Calculated properties

Task: estimate the DFT-r2SCAN result for Pd<sub>2</sub>Au (space group Immm, No. 71).
Answer: abs(C<sub>Q</sub>) for Au 15.0 MHz and highest NQR transition frequency for Au 8.21 MHz

Q: What does DFT-r2SCAN give for Na<sub>2</sub>PdIrF<sub>8</sub> (space group P-1, No. 2)?
A: The abs(C<sub>Q</sub>) for Ir is 511 MHz and the highest NQR transition frequency for Ir is 256 MHz.